First-principles data

| Formula | System | Theory | Remark | Mean energy of the minority-spin V d level in the conduction band above the valence band edge [eV] | Bottom of the minority-spin V d level in the conduction band above the valence band edge [eV] | Highest energy of the minority-spin V d-like states in the conduction band above the top of the valence band [eV] | Occupation of the minority-spin V d state in the CB [%] | on-site V contribution to the minority-channel V d state in the conduction band [%] |
|---|---|---|---|---|---|---|---|---|
| beta-Ga2O3 (C2/m) containing 3.2×10²¹ vanadium atoms per cubic centimeter in place of 8.33% of its gallium atoms | ordered neutral dopants, site CN = 6 (O neighbors), undoped-host lattice (r2SCAN), w/o SOC | LAK on r2SCAN geometries | not checked against measurements | 6.01 | 4.80 | 8.08 | 0.0 | 66 |